DFT results

- Al5P2Sb3 (space group Imm2), (100) surface, 6.2 Å film: DFT-LDA E_vac − E_CBM 5.00 eV